Calculated properties

HISS + transition-state theory with r2SCAN prefactors gives H_i in amorphous InGaZnO4 generated with a cooling rate of 270 K/ps (168-atom sample no. 1) (remark: a learned potential made the glass; the activation energy is too high, to judge by measurements) an activation energy of the defect's diffusivity (charge +1, 100 to 400 °C) of 1.47 eV and a log10 of the diffusivity's Arrhenius prefactor in cm²/s (charge +1, 100 to 400 °C) of -0.9.